Computed values

* initially bare Si(111), with adatoms and rest atoms (2×2), after adsorbing 1.3 F per nm², removal of one surface atom as SiF(g), 1.53 nm² cell: r²SCAN+rVV10 (remark: not checked against measurements; an upper bound) E<sub>rem</sub>, lowest value among the sites found, any ligands sourced from the surface 4.45 eV
* H-terminated 4H-SiC(000-1) (one H per top C atom) after adsorption of 12.2 O per nm², removal of one surface atom as Si(g), 0.98 nm^2 surface supercell: r²SCAN+rVV10 (remark: not checked against measurements; a rebuilt layer, which a real surface needn't reach; an upper bound; on the hexagonally stacked one of this polytype's two terraces) E<sub>rem</sub>, lowest value among the sites found, any ligands sourced from the surface 12.98 eV